{"compound": "RhCo2Ni8", "space_group": "C2/m, no. 12", "system": "-2.4% biaxial (010) strain at constant perpendicular cell length", "method": "PET-OMat-S (machine-learned potential)", "E(ε) − E(0) [meV atom⁻¹]": 17.52, "average of the two in-plane principal stresses (tension taken as positive) [GPa]": -11.13}